Within HSE, the C_N defect in Ba2 N3 V1 in Cmce, No. 64 (Wyckoff position 8e at (0.25, 0.28, 0.25)) is found to have a (1+/0) level relative to the valence band maximum of 0.36 eV, a (1+/0) level's depth below the conduction band minimum of 2.04 eV, a (0/1-) level relative to the valence band maximum of 0.90 eV and a (0/1-) level's depth below the conduction band minimum of 1.51 eV.
Within HSE, interstitial H in rock-salt CaO in Fm-3m is found to have a (1+/1-) level relative to the valence band maximum of 3.76 eV and a (1+/1-) level's depth below the conduction band minimum of 1.55 eV.
Within r²SCAN, the (010) surface plane of Ga2 O4 Sn1 in Ama2, No. 40 (outermost layer 2 Ga, subsurface 3 O, from the bulk band edges) is found to have an electron affinity (EA) of 2.92 eV.
Interstitial In in In6MoO12 in R-3 was studied in HSE, where its (3+/2+) level relative to the valence band maximum equals 2.72 eV and its (3+/2+) level's depth below the conduction band minimum equals 0.95 eV.
Within r²SCAN, the (100) surface plane of Ag1 Cu4 Sm1 in F-43m, No. 216 (outermost layer half a plane of Cu, subsurface Ag and, on the other side, outermost layer half a plane of Cu, subsurface Sm) is found to have an averaged surface energy E_surf of 1.46 J/m2 and a mean tensile surface stress τ (in-plane average) of 1.2 N/m.
The (101) surface plane of Hf2 Pd1 in I4/mmm, No. 139 (outermost layer half a plane of Pd, subsurface Hf) was studied in r²SCAN, where its work function equals 4.01 eV.
The V_O defect in As2 O6 Sr1 in P-31m, No. 162 was studied in r2SCAN with HSE06 band edges, where its E_ZPL (hole capture, initial charge +1) equals 3.05 eV, its reorganization energy for hole capture by the q = +1 defect equals 1.92 eV, its average phonon energy for hole capture in charge state +1 equals 50 meV, its Huang–Rhys factor S (lower bound, hole capture, q = +1) equals 38.4, its classical activation barrier to radiationless hole capture at a centre of charge +1 equals 0.17 eV and its PL band maximum ħω_max for radiative capture of a VBM hole in charge state +1 equals 1.14 eV.
The (01-12) surface plane of Co1 F6 Sn1 in R-3, No. 148 (outermost layer half a plane of F, subsurface 2 F and CoSn) was studied in r2SCAN+U, where its surface energy equals 0.44 J/m2.
Within r²SCAN, the (010) surface plane of Al4 O8 Si1 in C2/m, No. 12 (outermost layer Al4 O8 Si1, subsurface Al4 O8 Si1, from the bulk band edges) is found to have an electron affinity (EA) of 1.10 eV.
Within HSE, Tl on Pb's site in alpha-PbO in P4/nmm (remark: further charges may be stable) is found to have a zero-phonon transition energy for electron capture by the q = 0 defect of 1.59 eV, a lattice reorganization energy λ (e⁻ capture, initial q = 0) of 0.51 eV, a mean phonon energy ħω for electron capture at q = 0 of 40 meV, a Huang–Rhys factor (lower bound) for electron capture in the 0 charge state of 12.7, a configuration-coordinate crossing-point barrier for electron capture by the 0 charge state of 0.57 eV and an emission peak energy for radiative electron capture in charge state 0 of 1.08 eV.
The Mg_Cu defect in Cu2 Se3 Si1 in Cc, No. 9 (4a position with (x, y, z) = (0, 0.09, 0)) was studied in HSE, where its (1+/0) level relative to the valence band maximum equals 1.38 eV and its (1+/0) level's depth below the conduction band minimum equals 0.01 eV.
N on O's site in wurtzite ZnO in P63mc was studied in HSE (remark: the host may rearrange around N_O(+3)), where its metastable (3+/2+) level relative to the valence band maximum equals 0.79 eV and its metastable (3+/2+) level's depth below the conduction band minimum equals 1.74 eV.